DFT results

Formula; Symmetry; System; Method; Remark; Net spin moment of the cell [μB]; Largest spin moment on one atom [μB]
Cu2Ti3O8; C2/m; neutral Ti vacancy (site 2 of 2), 26-atom cell; WC; "not the ground state; doubtful: the moment doesn't fit the electron count, so bands are partly filled on this k-mesh"; 2.204; 0.421
CsNiC2N2Cl; I4/mmm; neutral Ni interstitial, 28-atom cell; DFT-r2SCAN; -; 4.002; 1.610
wurtz-stannite Ag2CdGeS4; -; Bi dopant on a Ge site, 1-in-4 replacement; DFT-r2SCAN; -; 1; 0.172
AlInO3; No. 146; neutral Al vacancy (site 1 of 2), 40-site supercell; DFT-r2SCAN; -; 3; 0.540